Computed values

otherwise H-covered Si(110), reaction Cl* + H* → HCl(g) (recombinative desorption) at two top atoms that surface each other across a trough (Si-Cl and Si-H), 1.25 nm² cell by r2SCAN+rVV10 (remark: this method missed its lab check on barriers) → E$_{a}$ 2.96 eV, energy barrier of the reverse surface reaction, from adsorbed products 0.07 eV, E$_{a}$,overall incl. desorption (largest energy increase from any state to a later one) 3.12 eV
a-Si$_{3}$N$_{4}$ (F: 4.3 nm⁻², NH: 4.3 nm⁻²), reaction F* + Hf(NMe2)4 → NMe2* + HfF(NMe2)3 (Hf(NMe2)4 = tetrakis(dimethylamido)hafnium), 1.16 nm² periodic slab model by optB88-vdW//r2SCAN+rVV10 (remark: r2SCAN+rVV10 missed its lab check on barriers; its edge-sharing tetrahedra may be unusually reactive; one patch of a glass that a learned potential made; the slab has a lower form) → activation barrier from the adsorbed state 0.99 eV, ΔE$_{TS}$ (vs. separated reactants) -0.50 eV
methylated amorphous SiO2 (a model of SiOCH), with 2.8 Si-CH3 and 1.4 OH per nm², reaction O-H* + Hf(MeCp)2Me(OMe) → O-Hf(MeCp)2(OMe)* + CH4 (Hf(MeCp)2Me(OMe) = methoxo(methyl)bis(methylcyclopentadienyl)hafnium), 1.45 nm² cell by HSE06-D3(BJ)//r2SCAN+rVV10 (remark: r2SCAN+rVV10 missed its lab check on barriers; one patch of a glass that a learned potential made; the slab may have a lower form) → activation barrier from the adsorbed state 0.92 eV, ΔE$_{TS}$ (vs. separated reactants) -0.28 eV
amorphous HfO2 with 6.7 F per nm², reaction F* + RuO4 → RuO4F* (bound by one of its O in the place of that F), 1.19 nm² cell by rev-vdW-DF2//r2SCAN+rVV10 (remark: r2SCAN+rVV10 missed its lab check on barriers; one patch of a glass that a learned potential made; the slab has a lower form) → activation barrier from the adsorbed state 1.59 eV, ΔE$_{TS}$ (vs. separated reactants) 0.84 eV
clean TiN (100) facet, reaction MoOF4 → MoOF3* + F* at a full inhibitor layer of acetylacetone (enol) (bound by Hacac → C5H7O2* + ½ H2; 3.4 per nm²), 1.78 nm² periodic slab model by optB88-vdW//r2SCAN+rVV10 (remark: not checked against measurements; its electronic state is in doubt; the adsorbed precursor is ionized, so this holds only at about one per cell) → activation barrier from the adsorbed state 1.70 eV
amorphous Al$_{2}$O$_{3}$ surface bearing 7.2 OH groups per nm², reaction [C6H5N]H* + Mo(NtBu)2(NMe2)2 → [C6H5N]Mo(NtBu)2(NMe2)* + HNMe2 (Mo(NtBu)2(NMe2)2 = bis(tert-butylimido)bis(dimethylamido)molybdenum) at a full inhibitor layer of aniline (bound by aniline + OH* → C6H6N* + H2O; 4.5 per nm²), less one molecule per cell,, 1.11 nm² periodic slab model by optB88-vdW//r2SCAN+rVV10 (remark: not checked against measurements; crowded by its periodic images; one patch of a glass that a learned potential made; the slab has a lower form) → activation barrier from the adsorbed state 2.70 eV
amorphous InGaZnO$_{4}$ surface bearing 6.9 OH groups per nm², reaction C4H9S* + H* → BuSH at a full inhibitor layer of butanethiol (bound by BuSH + OH* → C4H9S* + H2O; 5.2 per nm²), 1.16 nm² periodic slab model by HSE06-D3(BJ)//r2SCAN+rVV10 (remark: r2SCAN+rVV10 missed its lab check on layers' densities and losses; one patch of a glass that a learned potential made; the slab has a lower form) → E$_{a}$ 1.42 eV, reaction energy before product desorption 1.24 eV, reaction energy to the separated products 2.21 eV, energy of desorption of the volatile product 0.97 eV
Si$_{40}$O$_{40}$N$_{18}$C$_{10}$H$_{14}$ model of amorphous SiOCN with 11 at.% hydrogen, reaction Si-O + H2 → Si-H + H-O of one molecule with one Si-O bond, bond with the minimum transition-state energy among those sampled by r2SCAN on r2SCAN+rVV10 geometries (remark: barely checked against measurements; the glass is a bond-switching model; probably about 0.2 eV too low, to judge by coupled cluster on molecules) → transition-state energy above the molecule's lowest state beside the bond 1.83 eV
bare C54-TiSi2(001), reaction BuSH → C4H9S* + H* (by C-H scission; BuSH = butanethiol), 1.57 nm² cell by r2SCAN+rVV10 (remark: this method missed its lab check on barriers; other bonds change too; the slab has a lower form) → activation barrier from the adsorbed state 1.04 eV, ΔE$_{TS}$ (vs. separated reactants) -0.39 eV
strained Si$_{0.75}$Ge$_{0.25}$(001)-(2×1):Cl, lattice-matched in plane to Si (strain −1.0%), reaction SiH4(g) + Cl* → H* + SiH3Cl(g) (exchange with a surface group; the two bonds swap partners) at a surface Si atom, 2.36 nm² simulation cell by RPBE//r2SCAN+rVV10 (remark: not checked against measurements; one random arrangement of the alloy) → activation energy from the adsorbed state 2.02 eV, relative energy of the transition state (zero = separated reactants) 2.09 eV, energy barrier of the reverse surface reaction, from adsorbed products 1.27 eV
adsorbate-free Ge(001)-(2×1), reaction SiH2Cl2(g) → SiHCl2* + H* (dissociative adsorption; SiHCl2 goes to the Sn atom and H to the Ge atom) at neighbouring atoms of two dimers in one row (bare Ge and bare Sn), 2.56 nm² simulation cell by RPBE//r2SCAN+rVV10 (remark: r2SCAN+rVV10 missed its lab check on barriers) → activation energy from the adsorbed state 0.51 eV, relative energy of the transition state (zero = separated reactants) 0.84 eV, reverse activation energy 1.04 eV, maximum uphill energy along the reaction pathway, from any state to any later one 0.84 eV
clean tungsten (110) surface, reaction toluidine → C7H8N* + H* (by C-H scission; toluidine = p-toluidine), 1.13 nm² periodic slab model by rev-vdW-DF2//r2SCAN+rVV10 (remark: r2SCAN+rVV10 missed its lab check on barriers) → activation barrier from the adsorbed state 0.63 eV, ΔE$_{TS}$ (vs. separated reactants) -2.66 eV
amorphous SiN:H network in which H makes up 20% of the atoms (Si$_{44}$N$_{62}$H$_{26}$ cell), reaction Si-H + NH3 → Si-NH2 + H2 of one molecule with one Si-H bond, on average for 3 bonds taken as representative by PBE0-D3(BJ) on r2SCAN+rVV10 geometries (remark: barely checked against measurements; the glass is a bond-switching model; probably about 0.2 eV too low, to judge by coupled cluster on molecules) → transition-state energy above the molecule's lowest state beside the bond 2.22 eV
H/GaN(0001), reaction Al(CH3)3(g) + H* → Al(CH3)2* + CH4(g) (exchange with a surface group; the molecule's C atom bonds to the surface group's H atom, and the rest of the molecule stays on the surface) at a surface Ga atom, θ_H = 0.75 ML, cell area 1.05 nm² by HSE06-D3(BJ)//r2SCAN+rVV10 (remark: not checked against measurements; other bonds change too) → forward barrier from the beginning of the reaction path 1.83 eV, relative energy of the transition state (zero = separated reactants) 0.25 eV, energy barrier of the reverse surface reaction, from adsorbed products 2.20 eV
hydroxylated m-ZrO$_{2}$($\bar{1}$11), bridging OH coverage 4.5 nm⁻², reaction MoCp2H2 → MoH(C5H5)2* + H* (MoCp2H2 = bis(cyclopentadienyl)dihydridomolybdenum), 1.33 nm² periodic slab model by optB88-vdW//r2SCAN+rVV10 (remark: r2SCAN+rVV10 missed its lab check on barriers; includes a rearrangement of the surface) → activation barrier from the adsorbed state 2.25 eV
organosilicate glass (SiCOH) with one methyl group to each Si (modelled as Si22C22O33H66), reaction Si-O + HF → Si-F + H-O of one molecule with one Si-O bond, at the bond with the lowest transition state found by PBE0-D3(BJ) on r2SCAN+rVV10 geometries (remark: barely checked against measurements; the glass is a bond-switching model; probably about 0.2 eV too low, to judge by coupled cluster on molecules; a higher saddle may lie on the way) → transition-state energy above the molecule's lowest state beside the bond 1.18 eV
Ge(100)-(2×1), with one H on each dimer atom, etch step (*Ge)2(*GeH)GeH + HBr(g) → (*Ge)2GeHBr + *GeH2 (HBr breaking the Ge-Ge dimer bond), 1.28 nm² cell by HSE06-D3(BJ)//r2SCAN+rVV10 (remark: r2SCAN+rVV10 missed its lab check on barriers; a lower path may exist) → activation energy from the adsorbed state 1.25 eV, transition state energy E$_{TS}$ referenced to the free reactants 1.03 eV, reverse activation energy 1.82 eV, largest energy rise from any state to a later one on the reaction profile (overall barrier) 1.25 eV
bare GaAs(110), etch step Cl2(g) → Cl (on 1 As) + Cl (on 1 Ga) (Cl2 breaking its Cl-Cl bond), 1.35 nm² cell by HSE06-D3(BJ)//r2SCAN+rVV10 (remark: not checked against measurements; a barrierless path may exist) → barrier height measured from the initial state of the reaction path 0.08 eV, apparent activation barrier relative to the separated reactants -0.43 eV, reverse activation energy 2.48 eV
H-covered Si0.5Ge0.5(001)-2×1, strained to the lattice of Si (−2.0%), reaction H* + H* → H2(g) (recombinative desorption) at the two atoms of one dimer (Si-H and Ge-H), 2.36 nm² cell by HSE06-D3(BJ)//r2SCAN+rVV10 with a ωB97M-V cluster correction (remark: r2SCAN+rVV10 missed its lab check on barriers; a higher saddle may lie on the way; one random arrangement of the alloy; other bonds change too; the surface rearranged as it relaxed) → E$_{a}$ 2.44 eV, energy barrier of the reverse surface reaction, from adsorbed products 0.67 eV
otherwise H-covered GaN(0001), reaction NH2* + H* → NH3(g) (recombinative desorption) at two neighbouring top atoms (Sc-NH2 and Ga-H), H on three top atoms in four, 1.05 nm² cell by RPBE//r2SCAN+rVV10 (remark: r2SCAN+rVV10 missed its lab check on barriers; the surface rearranged as it relaxed) → E$_{a}$ 1.87 eV, energy barrier of the reverse surface reaction, from adsorbed products 0.72 eV, E$_{a}$,overall incl. desorption (largest energy increase from any state to a later one) 2.19 eV
otherwise H-covered 4H-SiC(0001) with bilayer steps, reaction SiCl3CH3(g) → SiCl2CH3* + Cl* (dissociative adsorption; SiCl2CH3 goes to the C atom and Cl to the Si atom) at an atom of a step's edge and the lower terrace's nearest (bare C and bare Si), 2.62 nm² cell by r2SCAN+rVV10 (remark: this method missed its lab check on barriers) → activation energy from the adsorbed state 0.12 eV, relative energy of the transition state (zero = separated reactants) -0.35 eV, reverse activation energy 1.90 eV, maximum uphill energy along the reaction pathway, from any state to any later one 0.12 eV
GeO$_{2}$ (amorphous), reaction Ge-O + H2O → Ge-OH + H-O of one molecule with one Ge-O bond, one typical bond, r = 1.75 Å, θ(Ge–O–Ge) = 122°, nearest neighbors of attacked Ge: 4 O, of leaving O: 2 Ge by r2SCAN+rVV10 (remark: barely checked against measurements; a learned potential made the glass; other bonds change too; probably about 0.2 eV too low, to judge by coupled cluster on molecules; includes the molecule's move from another atom, where it may react more easily; the attacked bond doesn't fully break) → transition-state energy above the molecule's lowest state beside the bond 1.36 eV
hydroxylated (001) surface of anatase TiO$_{2}$, bearing 4.7 terminal OH groups per square nanometre, reaction O-H* + Ti(OiPr)4 → O-Ti(OiPr)3* + iPrOH (first ligand exchange), 1.28 nm² simulation cell by rev-vdW-DF2//r2SCAN+rVV10 (remark: r2SCAN+rVV10 missed its lab check on barriers; a barrierless path may exist; a lower path may exist) → activation energy from the adsorbed state 0.23 eV, relative energy of the transition state (zero = separated reactants) -1.18 eV, energy barrier of the reverse surface reaction, from adsorbed products 0.07 eV, E$_{a}$,overall incl. desorption (largest energy increase from any state to a later one) 0.91 eV
bare Ir(111), etch step HCl(g) → Cl (on 1 Ir) + H (on 1 Ir) (HCl breaking its H-Cl bond), 1.02 nm² cell by rev-vdW-DF2//r2SCAN+rVV10 (remark: not checked against measurements) → activation energy from the adsorbed state 0.03 eV, apparent activation barrier relative to the separated reactants -0.19 eV, reverse activation energy 0.80 eV, effective activation energy E$_{a}$,eff (largest uphill climb from any state to a later one) 0.03 eV
(100)-oriented ZrN with a clean surface, etch step *NH + HCl(g) → Cl (on 1 Zr) + *NH-H (HCl splitting its H-Cl bond; once the site has reacted with 1 HCl), in-plane supercell area: 1.36 nm2 by rev-vdW-DF2//r2SCAN+rVV10 (remark: not checked against measurements; a barrierless path may exist) → activation energy from the adsorbed state 0.41 eV, apparent activation barrier relative to the separated reactants -0.22 eV, reverse activation energy 1.67 eV